First-principles data

Si-site Co at the coincidence heterointerface of CoSi2(111) (Si termination) with Si3N4(0001) (β phase), most stable site, one antisite atom per 0.49 nm², matched at 4:1 surface cells, rotated by 0°, Si3N4 strained by -1.2% and -1.2%
functional: r²SCAN
remark: an idealized interface, with no sites tried inside the Si3N4
shortest Co-Si distance from the antisite atom: 2.34 Å
shortest Co-Co distance from the antisite atom: 2.61 Å
Bader charge of the Co antisite atom: -0.21 e
Hirshfeld magnetic moment of the Co antisite atom: 0.00 μB
Voronoi volume of the Co antisite atom: 11.0 Å³